Simulation summary

When Int2 (GaCl2(H2O)-SbH2 + HF, Ga–Sb cleavage, GaSb cluster model, aq.) (3 further explicit waters, etchant at 1 mol/L, a path on which the metal first binds the new group; at this point: with the bond whole and a new group other than water on the metal) is calculated with ωB97M-V/SMD//B3LYP-D4, the Wiberg bond order (WBO) of the gallium–antimony bond to the leaving group is 0.79, the net atomic charge of the gallium centre from intrinsic atomic orbitals is 0.83 e, the partial charge on the leaving antimony from intrinsic atomic orbital analysis is 0.74 e and the Wiberg bond index of the newly formed Ga–F bond is 0.52.
When the second TS in the aqueous Ga-Sb bond-breaking reaction between H3PO4 and the Ga(OH)2(H2O)-SbH2 cluster model of GaSb (3 further explicit waters, etchant at 1 mol/L, a path on which the metal first binds the new group; at this point: 2 H transfers) is calculated with ωB97M-V/SMD//B3LYP-D4, the Wiberg bond order (WBO) of the gallium–antimony bond to the leaving group is 0.86, the net atomic charge of the gallium centre from intrinsic atomic orbitals is 1.06 e and the partial charge on the leaving antimony from intrinsic atomic orbital analysis is 0.47 e.
When the intermediate for Ga-Sb bond breaking in wet etching of GaSb by aqueous OH⁻ (cluster model Ga(OH)2(H2O)-SbH2) (3 further explicit waters, etchant at 1 mol/L, hydrolysis; at this point: with the bond broken and no new group other than water on the metal) is calculated with ωB97M-V/SMD//B3LYP-D4, the Wiberg bond order (WBO) of the gallium–antimony bond to the leaving group is 0.04, the net atomic charge of the gallium centre from intrinsic atomic orbitals is 1.37 e and the partial charge on the leaving antimony from intrinsic atomic orbital analysis is -0.52 e.
We ran ωB97M-V/SMD//B3LYP-D4 on the first transition state in the aqueous cleavage of the Ga-Sb bond of Ga(OH)2(H2O)-SbH2 (a cluster model of GaSb) by HBr (3 further explicit waters, etchant at 1 mol/L, its parts already together, direct path with no adduct; at this point: H transfer) and found that its Wiberg bond order (WBO) of the gallium–antimony bond to the leaving group is 0.87, its net atomic charge of the gallium centre from intrinsic atomic orbitals is 1.06 e and its partial charge on the leaving antimony from intrinsic atomic orbital analysis is 0.33 e.